First-principles data

* C4 Mo2 Ta1 W1(11-20) in P3m1, 7.3 Å film: LDA (remark: doubtful: it includes the strain energy of another functional's geometry) γ_surf 3.88 J m⁻²